compound  space group  functional  remark  result
Sc4BiSb3S4  I4mm  PET-OMat-S (machine-learned potential)  -  elastic constant C44 24.09 GPa; Poisson's ratio (Hill average) 0.248; longitudinal speed of sound in a polycrystal 4.458 km/s; transverse speed of sound in a polycrystal 2.579 km/s; elastic Debye temperature 299.2 K
Ca-Y-Ga compound Ca2YGa3  P4/mmm  PET-MAD-S 1.6 (machine-learned potential)  -  elastic constant C44 46.80 GPa; Poisson's ratio (Hill average) 0.211; longitudinal speed of sound in a polycrystal 4.358 km/s; transverse speed of sound in a polycrystal 2.637 km/s; elastic Debye temperature 302.1 K
FeCo2Pd  P4mm  EAM (force field)  -  elastic constant C44 98.41 GPa; Poisson's ratio (Hill average) 0.365; longitudinal speed of sound in a polycrystal 5.045 km/s; transverse speed of sound in a polycrystal 2.327 km/s; elastic Debye temperature 338.2 K
Ru-Zn-Ga-Sn compound Ru6ZnGaSn4  P6/mmm  DFT (r2SCAN)  doubtful  elastic constant C44 57.76 GPa; Poisson's ratio (Hill average) 0.327; longitudinal speed of sound in a polycrystal 4.978 km/s; transverse speed of sound in a polycrystal 2.526 km/s; elastic Debye temperature 315.8 K
zircon ScVO4  -  DFT-PBEsol  -  elastic constant C44 27.56 GPa; highest zone-centre vibration of the computed cell 922.3 cm⁻¹; Poisson's ratio (Hill average) 0.367; longitudinal speed of sound in a polycrystal 7.678 km/s; transverse speed of sound in a polycrystal 3.521 km/s; elastic Debye temperature 521.0 K
Na2TlPS4  I-42m  PET-OMat-S (machine-learned potential)  -  elastic constant C44 9.31 GPa; Poisson's ratio (Hill average) 0.390; longitudinal speed of sound in a polycrystal 3.121 km/s; transverse speed of sound in a polycrystal 1.325 km/s; elastic Debye temperature 150.9 K
Pd3Cu2In  P-6m2  PET-OMat-S (machine-learned potential)  -  elastic constant C44 44.92 GPa; Poisson's ratio (Hill average) 0.362; longitudinal speed of sound in a polycrystal 4.164 km/s; transverse speed of sound in a polycrystal 1.936 km/s; elastic Debye temperature 260.0 K
Pb4SnSe3Te2  R3m  GFN1-xTB (tight binding)  -  elastic constant C44 109.6 GPa; Poisson's ratio (Hill average) 0.286; longitudinal speed of sound in a polycrystal 4.258 km/s; transverse speed of sound in a polycrystal 2.333 km/s; elastic Debye temperature 259.0 K
InHBrI  R3m  DFT (LDA)  -  elastic constant C44 3.90 GPa
Cu2STe  R3m  PET-OMAD-S (machine-learned potential)  -  elastic constant C44 8.51 GPa; Poisson's ratio (Hill average) 0.449; longitudinal speed of sound in a polycrystal 3.816 km/s; transverse speed of sound in a polycrystal 1.165 km/s; elastic Debye temperature 145.2 K
Nb-Ru-Mo compound Nb2RuMo4  R3m  SevenNet-l3i5 (machine-learned potential)  -  elastic constant C44 45.71 GPa; Poisson's ratio (Hill average) 0.391; longitudinal speed of sound in a polycrystal 5.499 km/s; transverse speed of sound in a polycrystal 2.325 km/s; elastic Debye temperature 309.5 K
indium bismuth telluride (InBiTe2)  R-3m  rev-vdW-DF2  -  elastic constant C44 33.86 GPa; Poisson's ratio (Hill average) 0.228; longitudinal speed of sound in a polycrystal 2.920 km/s; transverse speed of sound in a polycrystal 1.733 km/s; elastic Debye temperature 175.1 K